DFT results

r²SCAN predicts that an In atom (bonded to 6 O; 3.91 Å from the defect) (the higher in coupling of 2 such) at an O vacancy holding one H (charge -1; as H on metal; the missing O was bonded to 2 In and 2 Zn; nearest metals In at 2.0 Å, Zn at 2.0 Å, In at 2.5 Å, Zn at 2.8 Å and Ga at 3.6 Å) in amorphous InGaZnO4 (remark: such values missed their lab check, which had only other elements; a learned potential made the glass; it may ionize in a larger cell; metals trap two of the electrons, and in HSE06 such forms are almost never as stable as charge +1) has an indium-115 quadrupolar coupling C_Q of 309 MHz and an electric field gradient asymmetry parameter of 0.14.